At the LDA level, the planar-constrained layered hexagonal phase of AlN with scandium occupying entire c-axis columns at a cation fraction of 16.7% (Al40Sc8N48 periodic cell, no epitaxial constraint, relaxed lattice) shows a cell parameter a of 3.333 angstrom and a unit-cell edge c of 4.200 angstrom.
According to LDA, wurtzite AlN doped with Zr (6.25% of cation sites), charge-compensated by cation vacancies (2.08% of cation sites) (film orientation (0001), +2% biaxial strain, Al44Zr3N48 simulation cell, one quasi-random structure) (remark: not checked against measurements) has a cell parameter a of 3.196 angstrom and a unit-cell edge c of 4.838 angstrom.
According to PBEsol, TiO2 in the anatase structure ((100) film at -1% biaxial strain, space group Imma, the ideal anatase cell's axes) (remark: not checked against measurements) has a lattice parameter along the a axis of 3.802 angstrom, a b lattice parameter of 3.732 angstrom, a cell parameter along the c axis of 9.457 angstrom and a volume per formula unit of 33.55 Å3.
At the PBEsol level, rhombohedral NiTe (space group R-3m) (remark: without dispersion, so weakly bound layers or chains may lie too far apart) shows a lattice parameter a (hexagonal setting) of 3.790 angstrom and a hexagonal lattice constant c of 19.644 angstrom.